Calculated properties

| Compound | Space group | System | Theory | Result |
|---|---|---|---|---|
| monoclinic BiIn<sub>3</sub>Se<sub>6</sub> | P2<sub>1</sub>/m | (010) facet, t<sub>film</sub> = 6.2 Å | HSE12 | calculated electronic band gap 1.54 eV |
| ScIn2N3 | Immm | (010) surface, 11.6 Å film | HSEsol | ionisation energy 4.59 eV |
| rock-salt GaTe | Fm-3m | - | HSE06 hybrid DFT | electronic density of states near the Fermi level (within about 0.4 eV) 0.374 states/eV per atom |
| WAl5 | P-1 | neutral W-on-Al antisite (next to 9 Al and 3 W), 36-atom cell | v2-sregTM | electronic density of states near the Fermi level (within about 0.4 eV) 0.278 states/eV per atom |